{"compound": "MgPt2In", "space_group": "P4/mmm, no. 123", "system": "Zn at the In position (ZnIn), site fraction 1/8", "method": "SG4", "substitution energy [eV]": -0.18}
{"compound": "Sr2Rh3AgSb4", "space_group": "P-4m2, no. 115", "system": "neutral antisite Rh on the Sb sublattice (RhSb) (site 2 of 3), supercell of 30 atoms", "method": "r2SCAN", "mean outward shift of the defect site's first shell of neighbours [Å]": -0.040, "largest shift of a host atom [Å]": 0.113}
{"compound": "NaAg2BiBr6", "space_group": "R3, no. 146", "system": "neutral H interstitial (H_i), 30-atom cell, μ_i = μ_i(pure element)", "method": "LDA", "remark": "doubtful: it includes the strain energy of another functional's geometry", "defect formation energy [eV]": 1.30}
{"compound": "platinum(IV) sulfide (PtS2)", "space_group": "R-3m, no. 166", "system": "2D sheet, 2L", "method": "HSEsol", "calculated smallest direct gap [eV]": 2.352, "hole mass (harmonic mean over directions) [m_e]": 0.956}
{"compound": "Zr4CN3", "space_group": "P-1, no. 2", "system": "P at the C position (PC), site fraction 1/4", "method": "r2SCAN", "density of states within about 0.4 eV of the Fermi level [states/eV per atom]": 0.299}
{"compound": "Hf3Pt4Si4", "space_group": "C2/m, no. 12", "system": "As at the Si position (AsSi) (next to 3 Hf and 6 Pt), site fraction 1/12", "method": "r2SCAN", "density of states within about 0.4 eV of the Fermi level [states/eV per atom]": 0.300}
{"compound": "LaZr8(001) surface", "space_group": "I4/mmm, no. 139", "system": "4.5 Å thick film", "method": "HSE06", "remark": "doubtful", "density of states within about 0.2 eV of the Fermi level [states/eV per atom]": 0.921}
{"compound": "CaYRh2", "space_group": "P4/mmm", "method": "PBEsol", "density of states within about 0.2 eV of the Fermi level [states/eV per atom]": 0.373, "mean Fermi velocity [10⁵ m/s]": 7.551, "shear modulus (Hill average) [GPa]": 37.78, "Young's modulus (Hill average) [GPa]": 99.70, "elastic constant C11 [GPa]": 147.5, "elastic constant C12 [GPa]": 71.86}